DFT results

According to LAK on r2SCAN geometries, an O atom (bonded to 3 Ga; 3.01 Å from the defect) at an O vacancy (charge 0; the missing O was bonded to 3 Ga; nearest metals Ga at 1.5 Å, Ga at 1.7 Å, Ga at 2.4 Å, Ga at 3.1 Å and Ga at 3.4 Å) in amorphous Ga-Zn oxide (Ga:Zn = 5:1) (remark: such values missed their lab check; a learned potential made the glass) has a nuclear quadrupole coupling constant C_Q of ¹⁷O of 5.10 MHz.
According to HSE06 ΔSCF on r2SCAN+rVV10 geometries, an S atom (bonded to 2 H, and to Ga of the surface) of intact adsorbed H2S on pristine In$_{0.5}$Ga$_{0.5}$As(110) (coverage 0.69 per nm²) (remark: not checked against measurements; the alloy is an ordered stand-in) has an E$_B$(S 2p3/2) − E$_B$(S 2p3/2 of S bonded to 2 H in gas-phase H$_2$S) of -1.75 eV.
According to ωB97M-V/SMD//B3LYP-D4, INT1 on the aqueous pathway for F⁻ scission of the Si–Si bond of the silicon model cluster SiF$_3$–SiH$_2$F (3 further explicit waters, etchant at 1 mol/L, associative path; at this point: adduct) has a Si-Si Wiberg bond order (bond to the leaving group) of 0.87, an intrinsic atomic orbital (IAO) charge on the Si center of 1.65 e and a partial charge on the leaving silicon from intrinsic atomic orbital analysis of 0.79 e.
At the HSE level, a defect pair of a substitutional F impurity at the O site and H in an interstitial position in theta-Al$_2$O$_3$ (charge -1, spin 1/2, on the O site with 3 Al at a mean 1.83 Å, about C1 symmetry, nucleus: O with 3 Al at 1.76 to 1.79 Å, 1.76 Å from the atom with the most spin) (remark: this charge is never the stable one) shows a p-orbital spin population in the atom's PAW sphere of 0.046 electrons.
At the r²SCAN level, Gd on Al's site in YAG (Y3Al5O12) (space group Ia-3d) (on the 16a site with 6 O neighbours at a mean 1.92 Å) shows a Bader charge on Gd for defect charge state q = 0 of 2.16 e.
At the transition-state theory on r2SCAN+rVV10 level, the reaction N-TiF3* + NH3 → N-TiF2(NH2)* + HF (co-reactant's ligand exchange; following N-H* + TiF4 → N-TiF3* + HF; the grafted Ti is bonded to one N of the surface) on TiN(111) capped by a complete NH layer occupying the next N layer's sites (0.93 nm² cell) (remark: this method missed its lab check on barriers; the products lie above the transition state) shows a log10 r (r in s⁻¹ per free site), from the gas phase at 1 Torr and 100 °C of -8.4, a log10 r (r in s⁻¹ per free site), from the gas phase at 1 Torr and 200 °C of -6.2, a log10 r (r in s⁻¹ per free site), from the gas phase at 1 Torr and 300 °C of -4.8, a log10 r (r in s⁻¹ per free site), from the gas phase at 1 Torr and 400 °C of -3.8, a log10 k$_{ads}$→TS (k in s⁻¹) at 100 °C of -3.5 and a log10 k$_{ads}$→TS (k in s⁻¹) at 200 °C of 0.0.
According to r²SCAN, Cl-for-Si substitution at the B20 CoSi(001)‖Ru(0001) coincidence interface (substituting for Si 1.2 Å from the interface plane, one solute atom per 0.96 nm², matched at 5:15 surface cells, rotated by 11.6°, Ru strained by 2.5% and -1.4%) (remark: not checked against measurements; an idealized interface, with no sites tried inside the Ru; r2SCAN probably overstates its magnetism; may not be fully relaxed; the host has moments that may be an artifact; the interface was relaxed in a higher electronic state) has an E$_{seg}$ vs. substitutional solute in bulk CoSi (E$_{seg}$ < 0: segregation favored) of -1.59 eV.
At the RPBE at r2SCAN's lattice level, a defect pair of a substitutional Ge impurity at the Y site and H in an interstitial position in cubic Y$_2$O$_3$ (space group Ia$\bar{3}$) (charge +2, C1 symmetry, local vibrational mode: the 2nd highest of 3 found about its light atoms, a bend or wag of H across its bond to O) shows a harmonic vibrational frequency of 959 cm-1.
At the r2SCAN+rVV10 level, the etch step (*O)3Si(OSi(CH3)3) + HF(g) + HF(g) → (*O)2SiF(OSi(CH3)3) + *OH + HF(g) (HF breaking the Si-O back bond, with a second HF as the proton's relay) on amorphous SiO2 with 2.1 OSiMe3 and 2.1 OH per nm² (at the Si that starts bonded to O at 1.60, O at 1.60, O at 1.66 and O at 1.66 Å, whose 1.66 Å bond breaks, 1.45 nm² cell) (remark: one patch of a glass that a learned potential made; one site of one small amorphous model; the reference surface relaxed to a lower form) shows a length of the newly formed Si–F bond in the product of 1.60 Å and a length of the newly formed O–H bond in the product of 0.96 Å.
At the DD-PBE0 level, interstitial Cl in amorphous In-Ga-Zn oxide (In:Ga:Zn = 1:1:4) (mean over sites) (remark: a learned potential made the glass; not checked against measurements; a lower hop is often missed; one hop doesn't show how mobile it is) shows a lowest Cl hopping barrier, q = -1 of 1.55 eV.
At the optB88-vdW//rev-vdW-DF2 level, the conversion of one adsorbed H$_2$O$_2$ to 2 adsorbed OH species on the molybdenum (110) surface precovered by (CH$_3$)$_3$CN at an areal density of 2.9 per nm² (1.75 nm² cell) (remark: the same calculation in rev-vdW-DF2 missed its lab check on clean surfaces' barriers; no saddle, as the path falls straight to the products; a reactant or product has no intact minimum) shows an energy of the highest point on the proposed reaction path with respect to the isolated adsorbed products of 5.42 eV and a maximum energy along the proposed reaction path, relative to the gas-phase reactant of -0.78 eV.
At the DD-RSH-CAM level, interstitial Co in HfSiO4 (space group I41/amd) (remark: a lower state may be missing; not converged with the cell's size; less sure for a partly filled d or f shell; the carriers may be the host's own; a charge may not be stable; this method missed its lab check) shows a (+3/+4) level relative to the valence band maximum of 0.88 eV and a (+3/+4) level's depth below the conduction band minimum of 8.01 eV.
At the DD-r2SCAN level, a substitutional Ni impurity at the Ga site in zinc-blende GaP (net spin 3 μB at charge 0 and 2 μB at charge -1) (remark: such values missed their lab check) shows a vertical emission energy for radiative capture of an electron by the defect in charge state 0 of 1.70 eV, a vertical defect-to-conduction-band transition energy, initial charge -1 of 2.03 eV, a vertical photoluminescence energy for hole capture at charge -1 of 0.32 eV and a vertical hole photoionization energy of the defect in charge state 0 of 0.66 eV.
According to rev-vdW-DF2, the reaction AlH2(Me-amd)* → AlH2* + Me-amd* on Al/Cu-terminated θ-CuAl2(101) (Me-amd: N,N'-dimethylacetamidinate) has an Al-N separation at the saddle point for the dissociating bond of 2.68 Å, a magnitude of the TS imaginary frequency with the slab atoms held fixed of 97 cm-1, a net atomic Bader charges summed over the adsorbate in the transition state of -0.63 e and a ZPE correction to the forward barrier of -0.06 eV.
According to dielectric-dependent r2SCAN hybrid on r2SCAN geometries, interstitial H at the Ga core of the 30° Shockley partial in GaSb (space group F-43m) (Burgers vector 1/6⟨112⟩, line along ⟨110⟩, glide plane (111), core structure: glide set, with its core atoms paired along the line, one defect per 17.3 Å of line) (remark: the same calculation in r2SCAN missed its lab check in Si; includes the potential of a charged line, which depends on the cell; an electronic state is unsure) has a defect–dislocation binding energy for q = +1, positive for attraction of 1.35 eV.
At the r²SCAN level, an O atom (bonded to 1 In, 1 Ga and 1 Zn; to 2 In, 1 Ga and 1 Zn without the defect; 3.77 Å from the defect) at interstitial H (charge -1; as a hydroxyl; nearest metals In at 2.4 Å, In at 2.7 Å, In at 2.7 Å, In at 3.0 Å and Ga at 3.2 Å) in In-Ga-Zn oxide (amorphous, 3:1:1 metal atomic ratio) (remark: not checked against measurements; a learned potential made the glass; the structure isn't a minimum in HSE06; it may ionize in a larger cell; metals trap two of the electrons, and in HSE06 such forms are almost never as stable as charge +1; without the cell's charged background, about 0.2 eV higher per unit of positive charge; with the core hole its sign may differ) shows an O 1s binding energy shift without final-state effects, relative to the O average in the defect-free film of -0.40 eV and a ΔE$_B$(O 1s, initial state) with respect to the same site in the defect-free cell of -0.60 eV.
At the LDA level, the tetragonal (P42/nmc) phase of Hf$_{0.5}$Zr$_{0.5}$O$_2$ with cation-site Gd on 12.5% of cation sites and anion-site F on 6.25% of anion sites (stress-free, one quasi-random Hf14Zr14Gd4O60F4 cell) (remark: the same calculation in r2SCAN+rVV10 missed its lab check) shows an energy relative to the polar orthorhombic Pca2_1 phase of 13.3 meV per formula unit.
According to ωB97M-V/SMD//B3LYP-D4, Si–O bond cleavage in the silicon oxynitride cluster model Si(NH$_2$)(OH)$_2$-OSiH$_3$ by H$_2$PO$_4$⁻ in aqueous solution (3 further explicit waters, etchant at 1 mol/L, associative path) (remark: this method missed its lab check; probably overstates the barrier, as another protonated group would leave first) has a largest free energy barrier at 25 °C measured from the reactants or any preceding minimum of 74.3 kJ mol⁻¹, a base-10 logarithm of the per-bond Eyring rate in s⁻¹ at 25 °C and an etchant concentration of 1 mol L⁻¹ of -0.2 and a log10 k$_{Eyring}$ (second order, per bond, k in L mol⁻¹ s⁻¹, dilute limit, 25 °C) of 5.8.
According to PW6B95-D3(BJ)//ωB97X-D3(BJ), the gas-phase proton-transfer reaction SiCl$_2$(OH)$_2$ + H$_2$O → SiCl(OH)$_3$ + HCl has a ΔH of reaction at 298 K of -18.8 kJ mol⁻¹.
According to r²SCAN, InSb (F-43m) at a substitutional O doping level of 9.0×10²⁰ cm⁻³ (Sb-site dopant fraction x = 6.25%) (periodic array of neutral dopants, at the undoped r2SCAN+rVV10 lattice, no spin-orbit coupling) (remark: not checked against measurements; its carriers are neither clearly free nor bound) has a dopant-induced VB edge shift (host-core reference) of -0.148 eV, a Bloch character retained by the valence band edge of 78 % and a proportion of the VBM wavefunction residing on O of 1.8 %.
According to HSE, a defect pair of a substitutional Y impurity at the Hf site and H in an interstitial position in m-HfO$_2$ (in its lowest form at each charge) (remark: not checked against measurements) has a relaxation volume of the defect with charge 0 of 7.0 Å³, a slope of the defect formation energy versus biaxial strain in the (001) plane (tensile positive) for charge state 0 of -166 meV/% and a dE_f/dε (uniaxial stress ∥ [100], tensile ε > 0, q = 0) of -51 meV/%.
At the rev-vdW-DF2 level, the band of the O-H stretch of weakly hydrogen-bonded OH bonded to two Zn (one mode per cell) at the reacting site after the step O-H* + SiH3(NiPr2) → O-SiH3* + HNiPr2 on amorphous InGaZnO4 with 6.9 OH per nm² (1.2 nm² cell) (remark: not checked against measurements; one small patch, and a learned potential made the glass; the product may have lower forms) shows an IR intensity per cell with the field normal to the surface of 16 km/mol.
At the HISS level, a substitutional Zn impurity at the Si site in 3C-SiC (space group F$\bar{4}$3m) (net spin 1 μB at charge -1 and 0 μB at charge -2) (remark: such values missed their lab check) shows a vertical emission energy for radiative capture of an electron by the defect in charge state -1 of 0.61 eV, a vertical defect-to-conduction-band transition energy, initial charge -2 of 1.58 eV, a vertical photoluminescence energy for hole capture at charge -2 of 1.17 eV and a vertical hole photoionization energy of the defect in charge state -1 of 2.14 eV.
At the RPBE//rev-vdW-DF2 level, the next CH$_3$ adsorbed on the (0001) face of ruthenium with an existing adlayer of 5.9 CH$_3$/nm² (1.02 nm² cell) (remark: the same calculation in rev-vdW-DF2 missed its lab check on clean surfaces) shows a ΔE$_{ads}$ (negative for stable adsorption) of -1.47 eV and a ΔE$_{ads}$ relative to the clean surface (positive = weaker adsorption) of 0.32 eV.